According to ωB97M-V//ωB97X-D3(BJ), the reaction BBr$_3$(CO)⁺(g) → BBr$_2$(CO)(g) + Br⁺(g) (remark: not checked against measurements) has an energy of dissociation at 0 K of 4.56 eV.
According to ωB97M-V//ωB97X-D3(BJ), the gas-phase dissociation Mo(O)Me⁺ → MoMe⁺ + O (remark: not checked against measurements; unsure, as CCSD(T) disagrees) has an energy of dissociation at 0 K of 5.62 eV.
According to ωB97M-V//ωB97X-D3(BJ), the fragmentation of gas-phase SnH$_2$(NH$_3$)⁺ to NH$_3$⁺ and neutral SnH$_2$ (remark: not checked against measurements) has an energy of dissociation at 0 K of 3.63 eV.
According to ωB97M-V//ωB97X-D3(BJ), the dissociation of SnF$_2$Cl$_2$⁻ into SnF$_2$Cl⁻ and Cl in the gas phase (remark: not checked against measurements) has an energy of dissociation at 0 K of 1.99 eV.
According to ωB97M-V//ωB97X-D3(BJ), the gas-phase dissociation TiCl(OMe)⁻ → Ti(OMe)⁻ + Cl (remark: not checked against measurements) has an energy of dissociation at 0 K of 5.45 eV.
At the ωB97M-V//ωB97X-D3(BJ) level, the dissociation of IrBr$_4$⁻ into IrBr$_3$⁻ and Br in the gas phase (remark: not checked against measurements; a ground state's spin is unsure) shows an energy of dissociation at 0 K of 2.68 eV.
According to ωB97M-V//ωB97X-D3(BJ), the gas-phase dissociation GaCl2(OiPr)⁺ → GaCl2⁺ + OiPr (remark: not checked against measurements; the ion is at best metastable) has an energy of dissociation at 0 K of 2.18 eV.
At the ωB97M-V//ωB97X-D3(BJ) level, gas-phase bond cleavage in SnH$_3$(NiPr$_2$)⁻ yielding SnH$_2$(NiPr$_2$) + H⁻ (remark: not checked against measurements; the ion is at best metastable) shows an energy of dissociation at 0 K of 1.96 eV.
At the ωB97M-V//ωB97X-D3(BJ) level, the gas-phase dissociation Si(O)H⁺ (rearranged) → SiO + H⁺ (remark: not checked against measurements) shows an energy of dissociation at 0 K of 8.26 eV.
At the ωB97M-V//ωB97X-D3(BJ) level, the dissociation of GeCl$_3$(OSiH$_3$)⁻ into GeCl$_2$(OSiH$_3$)⁻ and Cl in the gas phase (remark: not checked against measurements) shows an energy of dissociation at 0 K of 1.89 eV.
At the ωB97M-V//ωB97X-D3(BJ) level, the gas-phase dissociation Re(O)Me⁻ → ReO + CH3⁻ (remark: not checked against measurements; a ground state's spin is unsure; lacks the spin-orbit correction) shows an energy of dissociation at 0 K of 4.39 eV.
According to ωB97M-V//ωB97X-D3(BJ), the gas-phase dissociation W(CO)5(NCMe)⁺ → W(CO)4(NCMe)⁺ + CO (NCMe: acetonitrile) (remark: not checked against measurements; far from the other functionals) has an energy of dissociation at 0 K of 1.60 eV.
At the ωB97M-V//ωB97X-D3(BJ) level, the gas-phase dissociation Ru(CO)2(PMe3)⁻ → Ru(CO)2⁻ + PMe3 (remark: not checked against measurements) shows an energy of dissociation at 0 K of 1.54 eV.
According to ωB97M-V//ωB97X-D3(BJ), gas-phase bond cleavage in GaCl(OH)⁻ yielding Ga(OH) + Cl⁻ (remark: not checked against measurements) has an energy of dissociation at 0 K of 1.21 eV.
At the ωB97M-V//ωB97X-D3(BJ) level, the gas-phase dissociation MoO2Cl(OEt)⁺ → MoOCl(OEt)⁺ + O (remark: not checked against measurements; the ion is at best metastable) shows an energy of dissociation at 0 K of 3.79 eV.
According to ωB97M-V//ωB97X-D3(BJ), the gas-phase dissociation In(OAc)3⁺ (rearranged) → In(OAc)2 + OAc⁺ (rearranged) (remark: not checked against measurements) has an energy of dissociation at 0 K of 2.21 eV.